Calculated properties

[r2SCAN+D3(BJ)] tetragonal B1 Ge1 Li1 O4 in I4̄, no. 82 (remark: doubtful): orientationally averaged effective hole mass (harmonic average) = 3.862 mₑ
[PBEsol] tetragonal Ba4 Bi3 Na1 O1 in I4/mcm, no. 140: orientationally averaged effective hole mass (harmonic average) = 0.574 mₑ
[PBEsol] rhombohedral Al1 In1 Mg1 O4 in R3m, no. 160: orientationally averaged effective hole mass (harmonic average) = 2.563 mₑ
[LAK] hexagonal Pb1 Se2 Zn1 in P6̄m2, no. 187, 2 GPa: computed Eg = 0.0 eV
[PBE] Ga3 S1 Se2, nanosheet, ε_biax = -1.5% in plane: avg. NN distance rNN = 2.421 Å, thickness excluding van der Waals radii = 4.986 Å, d_min(Se–first shell) = 2.474 Å, first-shell Se bond distance (max.) = 2.485 Å
[PBE] tetragonal Pt4 Ru1 in I4/mmm, no. 139, +0.75% (001) biaxial strain: lattice constant a = 2.788 Å, lattice parameter c = 19.71 Å, crystallographic density Dx = 19.10 g/cc, avg. NN distance rNN = 2.743 Å, d_min(Pt–first shell) = 2.713 Å, first-shell Pt bond distance (max.) = 2.841 Å
[vdW-DF-cx] In4PAs3 in Pmm2, +1.2% biaxial strain in the (001) plane: average volume per atom = 29 Å³/atom
[PET-OMat-S (machine-learned potential)] orthorhombic Si8 Ta1 W2 Zr1 in C222, no. 21, uniaxially strained by -1% along [100]: average volume per atom = 14 Å³/atom
[PBE] tetragonal Ag2 Au1 in I4/mmm, no. 139, at the lattice parameters of AuCu₂: density of states within about 0.2 eV of the Fermi energy = 0.225 states/eV per atom, Fermi-surface average of vF = 13.73 10⁵ m/s
[LDA] HfSnO4 in P-4m2: computed Eg = 1.8 eV
[r²SCAN] hexagonal Al1 In2 O6 Sc1 in P6̄m2, no. 187: crystallographic density Dx = 5.566 g/cc, avg. NN distance rNN = 2.001 Å, lattice constant a = 3.362 Å, lattice parameter c = 12.11 Å, average distance from the In site to its 6 nearest neighbors = 2.203 Å
[LDA] orthorhombic Ge2 O8 Si1 Zr1 in Immm, no. 71: crystallographic density Dx = 5.652 g/cc, avg. NN distance rNN = 1.850 Å, lattice constant a = 6.207 Å, lattice parameter b = 6.368 Å, lattice parameter c = 11.67 Å
[GFN1-xTB (tight binding)] monoclinic N8 Si5 Zr1 in Pm, no. 6: lowest optical-branch frequency at the BZ center (negative for an imaginary mode) = 65.01 cm-1
[SCAN] orthorhombic Cd2 Hg2 Se5 Zn1 in Imm2, no. 44 (remark: doubtful: it includes the strain energy of another functional's geometry): formation energy from the elements = -0.5 eV atom⁻¹
[r²SCAN] Mg1 P2 S6 Sn1, nanosheet, ε_biax = +1.6% in plane: electron effective mass m* = 0.69 mₑ
[PBE+U] Co3PO4F3 in R3: average volume per atom = 15 Å³/atom